DFT results

Within r2SCAN+rVV10, rhombohedral Ag1 Ca1 Cl1 S1 (space group No. 160) is found to have a formation energy per atom of -1.61 eV per atom. Within SevenNet-l3i5+D3(BJ) (machine-learned potential), orthorhombic Ag1 Cl3 Na2 (space group No. 71) is found to have a formation energy per atom of -1.47 eV per atom. Al2S2Te (space group I41md) was studied in r2SCAN+D4, where its formation energy per atom equals -1.07 eV per atom. rhombohedral Hg1 Mg3 S2 Te2 (space group No. 160) was studied in optB88-vdW (remark: doubtful: it includes the strain energy of another functional's geometry), where its formation energy per atom equals -1.00 eV per atom. Within PET-OMAD-S (machine-learned potential), monoclinic As1 Ga3 P2 (space group No. 12) is found to have a formation energy per atom of -0.24 eV per atom. Within LDA, monoclinic Al1 As2 Ga4 Sb3 (space group No. 8) is found to have a formation energy per atom of -0.22 eV per atom. Within RPA@r2SCAN, cubic As1 Au1 Ba2 (space group No. 225) is found to have a formation energy per atom of -1.10 eV per atom. Within r2SCAN+SOC, hexagonal N2 Ta1 V1 (space group No. 174) is found to have a formation energy per atom of -1.27 eV per atom. Within rev-vdW-DF2, monoclinic Ge2 Hf1 O8 Zr1 (space group No. 8) (remark: doubtful: it includes the strain energy of another functional's geometry) is found to have a formation energy per atom of -2.66 eV per atom. Within LDA, rhombohedral Br6 In1 Na2 Sc1 (space group No. 146) is found to have a formation energy per atom of -1.68 eV per atom. Within LDA, tetragonal Mo1 N2 Ti1 (space group No. 141) (remark: doubtful: it includes the strain energy of another functional's geometry) is found to have a formation energy per atom of -1.35 eV per atom. Within HSE06, tetragonal Sn2 V2 Y1 (space group No. 139) is found to have a formation energy per atom of -0.26 eV per atom.